At the r2SCAN+rVV10 level, initially bare wurtzite ZnO(10-10), after adsorbing 0.7 HCl per nm² (1.34 nm² cell) shows a Bader charge state (average net charge) of newly added Cl attached to 2 Zn of -0.63 e and a mean Cl-Zn bond length for added Cl bonded to 2 Zn of 2.376 Å. According to HSE06, V_Si in hafnon (HfSiO4) (lowest-energy structure taken separately for each charge) (remark: a doubtful state; not checked against measurements) has a ΔE^f (q = -4, EF = Ev, hydrostatic, ΔV/V0 = -1.5%) of 140 meV, a ΔE^f (q = -4, EF = Ev, hydrostatic, ΔV/V0 = +1.5%) of -179 meV, a strain-induced shift in formation energy under -2% in-plane biaxial strain on (001), q = -4, EF = E_VBM of -40 meV, a strain-induced shift in formation energy under +2% in-plane biaxial strain on (001), q = -4, EF = E_VBM of -162 meV, a ΔE_form (-1% strain, uniaxial stress ∥ [100], q = -4, EF at VBM, most stable orientation) of -7 meV and a ΔE_form (+1% strain, uniaxial stress ∥ [100], q = -4, EF at VBM, most stable orientation) of -42 meV. According to LDA, wurtzite AlN doped with 33.3% Ga on the cation sites (zero stress, one Al32Ga16N48 special quasirandom structure (SQS)) has a piezoelectrically stiffened longitudinal sound velocity along the c axis of 9.72 km s⁻¹. According to rev-vdW-DF2//r2SCAN+rVV10, the reaction O-Co(C5H5)* + H2O → O-Co(OH)* + CpH (co-reactant's ligand exchange; following O-H* + CoCp2 → O-Co(C5H5)* + CpH; the grafted Co is bonded to one O and one OH of the surface) on α-cristobalite SiO2(101) with 4.9 Q3 silanols (single Si-OH) per nm² (surface cell area 1.63 nm²) (remark: r2SCAN+rVV10 missed its lab check on barriers; a spin crossing wasn't calculated; the reference surface isn't in its lowest form; the reference surface relaxed to a lower form) has an ETS relative to separated reactants of 0.39 eV and a barrier for the back reaction of the adsorbed products of 0.45 eV. According to rev-vdW-DF2, Nb4C3 (#221) (remark: not checked against measurements; has imaginary modes) has a formation energy of -0.48 eV per atom. At the B2GP-PLYP-D3(BJ)//ωB97X-D3(BJ) level, gaseous PbMe4 (name: tetramethyllead) (remark: not checked against measurements) shows an ionisation energy (vertical) of 8.97 eV and an IE_ad of 8.05 eV. At the rev-vdW-DF2//r2SCAN+rVV10 level, the reaction SiHCl3(g) → SiHCl2* + Cl* (dissociative adsorption; SiHCl2 goes to the Ge atom and Cl to the Si atom) at two bonded surface atoms (bare Si and bare Ge) on Si(110) surface with all other surface sites capped by H (surface cell area 1.25 nm²) (remark: not checked against measurements) shows an energy of adsorption before reaction, with negative values for bound states of -0.36 eV and a product energy referenced to the separated reactants of -1.87 eV. At the DD-RSH-CAM level, Cd on Si's site in diamond cubic Si (Fd-3m) shows a minimum Cd–Si interatomic distance in charge state -2 of 2.46 Å and a distance of the Cd atom from the lattice site, charge -2 of 0.01 Å. At the r²SCAN level, the 36 Zn atoms in amorphous mixed oxide of indium, gallium and zinc in the atomic proportions 2:1:3 (quenched sample no. 1, free of defects) (remark: not checked against measurements; a learned potential made the glass) shows an average initial-state chemical shift in Zn 1s binding energy for the 30 sites that are 4-fold coordinated by oxygen, referenced to the mean over all zinc sites of 0.00 eV and an average initial-state chemical shift in Zn 1s binding energy for the 4 sites that are 5-fold coordinated by oxygen, referenced to the mean over all zinc sites of -0.51 eV. According to r2SCAN+rVV10//rev-vdW-DF2, Al(CH3) adsorbed on Mo(110) (remark: the same calculation in rev-vdW-DF2 missed its lab check) has a formation energy with Al(s), CH4(g) and H2(g) as reference states of -0.65 eV. According to r2SCAN + spin-orbit coupling, Mg2Ga (P-62c) (r2SCAN structure) has a Fermi velocity averaged over the Fermi surface of 7.16 ×10⁵ m/s. At the PBE0-D3(BJ)//ωB97X-D3(BJ) level, the gas-phase dissociative electron attachment e⁻ + IrCp(C4H6) → Ir(C4H6) + Cp⁻ (ligand: butadiene) (remark: not checked against measurements) shows a thermochemical threshold at 0 K of 3.72 eV.